Crystal  Case  Method  Remark  Result
cleavage of one Al–N(CH3)2 bond in adsorbed Al(N(CH3)2)3 to give Al(N(CH3)2)2* + N(CH3)2* on the mixed-terminated (Al/Ni) NiAl(110) slab precovered by 6.1 Cl atoms per nm²  A = 1.64 nm²  harmonic transition-state theory on optB88-vdW//rev-vdW-DF2  the same calculation in rev-vdW-DF2 missed its lab check on clean surfaces' barriers; the layer rearranges into a higher form than its reference, and a lower one may exist; the search may have missed a lower arrangement of the layer; may be too fast, as any rise to the separated fragments isn't counted  log10 of the forward rate constant in s⁻¹ (200 °C) 5.2; log10 of the forward rate constant in s⁻¹ (300 °C) 6.8; log10 of the forward rate constant in s⁻¹ (400 °C) 7.9; log10 of the reaction probability per collision from the gas (300 °C, if the layer doesn't block it) 0.0
reaction RhCp(CO)2* → RhCp(CO)* + CO* on Rh(211) precovered with 11.2 H per nm²  A = 1.78 nm²  harmonic transition-state theory on r²SCAN+rVV10//rev-vdW-DF2  the same calculation in rev-vdW-DF2 missed its lab check on clean surfaces' barriers; an adsorbate's ring lies on the surface, and has nearly left its metal; the slab's lower magnetic state isn't used; may be too fast, as any rise to the separated fragments isn't counted  log10 of the forward rate constant in s⁻¹ (200 °C) 11.7; log10 of the forward rate constant in s⁻¹ (300 °C) 12.0; log10 of the forward rate constant in s⁻¹ (400 °C) 12.2
reaction RuCp2* → Ru(Cp)* + (Cp)* on Al-terminated RuAl(100) precovered with 16.1 H per nm²  A = 1.61 nm²  harmonic transition-state theory on RPBE//rev-vdW-DF2  the saddle is mainly another motion than the bond's breaking; may be too fast, as any rise to the separated fragments isn't counted  log10 of the forward rate constant in s⁻¹ (200 °C) -3.9; log10 of the forward rate constant in s⁻¹ (300 °C) -1.1; log10 of the forward rate constant in s⁻¹ (400 °C) 0.8
the reaction Zr(CH3CH(CH2)CH3)Br3* → Zr(CH3C(CH2)CH3)Br3* + H* on Al-terminated D023-ZrAl3(110)  -  harmonic transition-state theory on RPBE//rev-vdW-DF2  the barrier may be too low, as DFT didn't follow the whole path  log10 of the forward rate constant in s⁻¹ (200 °C) 8.3; log10 of the forward rate constant in s⁻¹ (300 °C) 9.1; log10 of the forward rate constant in s⁻¹ (400 °C) 9.7; log10 of the backward rate constant in s⁻¹ (300 °C, per site at unit coverages) 9.9